Calculated properties

SevenNet-l3i5 (machine-learned potential) predicts that a V_Ge^0 center in W2MoGe2Si4 in Fmm2 (27-atom cell, μ_i = μ_i(pure element)) has a defect formation energy of 0.4 eV.
DFT (PBE) predicts that a V_Hf^0 center in HfMoC in Pnma (24-atom cell, μ_i = μ_i(pure element)) has a defect formation energy of 4.1 eV.
rev-vdW-DF2 predicts that a neutral Mo-on-Se antisite (next to 3 Mo) in MoNbSe4 in P-6m2 (24-atom cell, from the pure elements) has a defect formation energy of 4.5 eV.
DFT (PBEsol) predicts that a Cu_Sb^0 center (4-fold site) in LaCuSb2 in P4/nmm (32-atom cell, μ_i = μ_i(pure element)) has a defect formation energy of 2.1 eV.
SevenNet-0 (machine-learned potential) predicts that a neutral Na vacancy (9-fold site) in Na6GeSe in P-6m2 (24-atom cell, from the pure elements) has a defect formation energy of 0.8 eV.
DFT (PBE) predicts that a V_Nb^0 center in B-niobium pentoxide in C2/c (28-atom supercell, O-rich conditions) (remark: doubtful) has a defect formation energy of 7.4 eV.
DFT (PBEsol) predicts that a V_As^0 center (site 1 of 6) in InGa4AlAs6 in P3m1 (36-atom cell, μ_i = μ_i(pure element)) has a defect formation energy of 3.1 eV.
SevenNet-0+D3(BJ) (machine-learned potential) gives a neutral Mo vacancy (site 2 of 4) in Mo4S5Se3 in P3m1 (36-atom cell, from the pure elements) a defect formation energy of 3.6 eV.
r2SCAN meta-GGA gives a neutral Ga-on-Al antisite (site 2 of 3) in Mg2GaAl3O8 in P1 (28-atom cell, from the pure elements) a defect formation energy of 3.5 eV.
LAK gives a neutral H interstitial in AlB3N4 in Pm (32-atom cell, from the pure elements) (remark: doubtful: it includes the strain energy of another functional's geometry) a defect formation energy of 3.5 eV.
DFT (PBEsol) gives a V_N^0 center (next to 4 Ti and 2 Zr) in ordered Zr0.5Ti0.5N in Pmmn (32-atom cell, μ_i = μ_i(pure element)) a defect formation energy of 3.1 eV.
DFT (PBEsol) gives a neutral Li vacancy in antifluorite Li2S in Fm-3m (48-atom cell, S-rich) a defect formation energy of 1.3 eV.
r2SCAN meta-GGA predicts that an O_i^0 center in YbSi in Cmcm (32-atom supercell, Si-rich conditions) has a defect formation energy of -4.8 eV.
DFT (PBEsol) gives a neutral Te vacancy (next to 3 Re) in NbRe3S4Te4 in R3m (24-atom cell, from the pure elements) a defect formation energy of 2.7 eV.
r2SCAN meta-GGA predicts that a V_Se^0 center (site 5 of 5) in CdHgBe3Se5 in Imm2 (50-atom cell, μ_i = μ_i(pure element)) (remark: doubtful: it includes the strain energy of another functional's geometry) has a defect formation energy of 1.5 eV.
MACE-MPA-0 (machine-learned potential) predicts that a neutral Al vacancy (5-fold site) in Al2O3 in R3m (35-atom cell, O-rich) has a defect formation energy of 3.3 eV.
DFT (PBE) gives a V_Te^0 center (next to 2 Mo and 1 Re) in MoReS2Te2 in Imm2 (24-atom cell, μ_i = μ_i(pure element)) a defect formation energy of 1.7 eV.
LAK predicts that a Zr_W^0 center in ZrWC in P3m1 (27-atom cell, μ_i = μ_i(pure element)) (remark: doubtful: it includes the strain energy of another functional's geometry) has a defect formation energy of -0.5 eV.
MACE-MPA-0 (machine-learned potential) predicts that a V_Ga^0 center in ordered Ga0.5Al0.5N in P3m1 (36-atom cell, μ_i = μ_i(pure element)) has a defect formation energy of 6.2 eV.
LAK predicts that a V_Si^0 center (site 2 of 5) in Si5C3 in Pm (32-atom supercell, Si-rich conditions) (remark: doubtful: it includes the strain energy of another functional's geometry) has a defect formation energy of 3.2 eV.
r2SCAN meta-GGA predicts that a B_i^0 center in Au2InGa2 in P6_3/mmc (30-atom cell, μ_i = μ_i(pure element)) has a defect formation energy of 2.6 eV.
DFT (PBEsol) predicts that a V_Hf^0 center in MoSi2-type Hf2Cu in I4/mmm (in-plane strain: -1% biaxial, plane: (001), cell size: 27 atoms, μ_Cu at the Cu-rich limit) has a defect formation energy of 3.0 eV.
DFT (PBE) predicts that a Ru_Sb^0 center in marcasite-type ruthenium diantimonide in Pnnm (in-plane strain: +0.8% biaxial, plane: (001), cell size: 24 atoms, μ_Ru at the Ru-rich limit) has a defect formation energy of 3.0 eV.
SevenNet-0 (machine-learned potential) predicts that a neutral O interstitial in KLiTe in P4/nmm (under -1% of biaxial strain in the (001) plane, 24-atom cell, from the pure elements) has a defect formation energy of -1.1 eV.
DFT (PBE) gives a V_Ba^0 center in Ba2ZrTiO6 in Fm-3m (40-atom cell, μ_i = μ_i(pure element)) a defect formation energy of 8.3 eV.
optB88-vdW predicts that a neutral W interstitial in W4SSe7 in P3m1 (36-atom cell, from the pure elements) (remark: doubtful: it includes the strain energy of another functional's geometry) has a defect formation energy of 4.8 eV.
DFT (PBE) gives a V_In^0 center (site 3 of 3) in In3Ga3PAs5 in P3m1 (36-atom cell, μ_i = μ_i(pure element)) (remark: doubtful) a defect formation energy of 2.7 eV.
MACE-MPA-0 (machine-learned potential) predicts that a V_Ba^0 center (site 2 of 2) in Ba2YInTe5 in P2_1 (36-atom cell, μ_i = μ_i(pure element)) has a defect formation energy of 4.8 eV.
PET-OMat-S (machine-learned potential) predicts that a neutral Si vacancy in ScYSi2O7 in C2 (33-atom cell, from the pure elements) has a defect formation energy of 14.7 eV.
r2SCAN meta-GGA predicts that a V_Bi^0 center in Laves phase CsBi2 (24-atom supercell, Cs-rich conditions) (remark: doubtful) has a defect formation energy of 0.1 eV.
DFT (PBE) predicts that a Cr_Mn^0 center in spinel manganese chromite (28-atom cell, μ_i = μ_i(pure element)) (remark: doubtful) has a defect formation energy of 1.0 eV.
RPBE gives a V_W^0 center in W2MoSi6 in C222 (36-atom cell, μ_i = μ_i(pure element)) (remark: doubtful: it includes the strain energy of another functional's geometry) a defect formation energy of 1.9 eV.